Ga2SeS2 (space group R3m) | HSE06+D3 | computed E<sub>g</sub>^dir: 1.99 eV | ρ: 4.58 g/cm³ | signed distance to the hull of all other phases (positive above): 58 meV atom⁻¹
Tl2ZrTa2WO11 (space group P-1) | r2SCAN | magnetic moment per atom: 0.00 Bohr magnetons per atom
LiAlSi<sub>7</sub>As<sub>2</sub> (space group C2/m) | r2SCAN | ρ: 2.75 g/cm³ | signed distance to the hull of all other phases (positive above): 39 meV atom⁻¹ | atomization energy per atom: 4.16 eV/atom
Zn(OH)<sub>2</sub>·H<sub>2</sub>O (space group P1) | r2SCAN | min ω<sub>opt</sub>(Γ): 79 cm-1 | highest zone-centre vibrational frequency including the LO shift: 3693 cm-1 | mean wavenumber of the polar vibrational modes: 181 cm-1
Na<sub>3</sub>Li(CN<sub>2</sub>)<sub>2</sub> (space group R-3) | r2SCAN | shear modulus μ: 17 GPa | elastic modulus (E): 44 GPa
HfTeS (space group P2/m), temperature: 600, doping: 20 | r2SCAN with spin-orbit coupling | electron conductivity effective mass m*<sub>c</sub> (n = 10²⁰ cm⁻³, T = 600 K): 0.68 m0 | p-type conductivity mass at 600 K and a doping level of 10²⁰ cm⁻³: 0.34 m0
YZr<sub>5</sub>O<sub>12</sub> (space group P1) | an independent-particle absorption spectrum (r2SCAN, shifted to HSE06's gap) | computed energy of the absorption threshold above the fundamental gap: 0.09 eV | birefringence value (Δn) at λ = 589 nm: 0.397 | optical constant n at 589 nm: 2.35
CuGe<sub>3</sub>Si (space group P-3m1) | SCAN | ρ: 5.23 g/cm³ | D(E<sub>F</sub>): 0.07 per eV per atom